DFT results

| Compound | Space group | Case | Functional | Remark | Result |
|---|---|---|---|---|---|
| gallium(III) phosphide | F-43m, cubic | arsenic on the gallium sublattice at the P-core 30° Shockley partial dislocation, Burgers vector 1/6⟨112⟩, line along ⟨110⟩, glide plane (111), core structure: glide set, with its core atoms paired along the line, one defect per 15.4 Å of line | dielectric-dependent r²SCAN hybrid on r²SCAN geometries | the same calculation in r2SCAN missed its lab check in Si | binding energy to the dislocation (positive if they attract, Fermi level at mid-gap, charge 0 at the core and +1 in the bulk) 1.26 eV |
| Al3Ti | I4/mmm | free-standing 1.13 nm thick (101) film, D022 structure, 13 atomic layers, both faces Al-terminated and cut 0.87 Å above the next Al layer, 300 K, current along [010] | r²SCAN | not checked against measurements | ballistic conductance per width (Fermi level shifted by -0.2 eV) 7.44 G₀/nm; ballistic conductance per width (Fermi level shifted by -0.1 eV) 7.25 G₀/nm; ballistic conductance per width (Fermi level shifted by +0.1 eV) 5.26 G₀/nm; ballistic conductance per width (Fermi level shifted by +0.2 eV) 4.82 G₀/nm |
| MgAl2O4 | Fd-3m | spinel structure, in shear on (111) along [11-2], other stresses relaxed | RPBE | not checked against measurements; in r2SCAN an instability sets in before the peak | engineering shear strain at the peak stress 49 % |
| monoclinic zirconium dioxide | - | (N_O + Ta_Zr) complex, charge +1, spin 1/2, on the O site with 3 Zr at a mean 2.09 Å, about C1 symmetry, nucleus: O with 1 Ta at 2.20 Å and 3 Zr at 2.20 to 2.30 Å, 2.84 Å from the atom with the most spin | HSE | this charge is never the stable one | principal ¹⁷O hyperfine value (smallest in size) -4.71 MHz; principal ¹⁷O hyperfine value (middle in size) -4.81 MHz; principal ¹⁷O hyperfine value (largest in size) -16.2 MHz; core-polarization part of the isotropic ¹⁷O hyperfine coupling 2.89 MHz |